Calculated properties

compound & space group & system & theory & density of states N(E) averaged over approximately E$_{F}$ ± 0.4 eV [states/eV per atom] \\
\hline
ScPtAu intermetallic & I4mm, tetragonal & - & SG4 & 0.477 \\
rhodium iridium telluride RhIr$_{2}$Te$_{6}$ & C2/m, monoclinic & Bi-on-Te substitution (next to 3 Ir), dopant: Bi, 8.33% & r²SCAN & 0.338 \\
Zr$_{2}$Pt$_{9}$Sn intermetallic & P4/mmm, tetragonal & neutral vacancy on the Pt sublattice (site 2 of 4), 24-atom simulation cell & PBEsol & 0.242 \\
TiRhCuAl intermetallic & F$\bar{4}$3m, cubic & neutral vacancy on the Cu sublattice, 32-atom simulation cell & MVS & 0.705 \\